DFT results

| Compound | Space group | System | Method | Result |
|---|---|---|---|---|
| PdCuS2 | Pmna | - | LDA | electronic DOS in a window of about ±0.2 eV centered on the Fermi energy 0.288 states/eV per atom |
| BaMg2As2O8 | R-3 | pressurized to 4.5 GPa | r2SCAN | low-frequency dielectric constant 8 |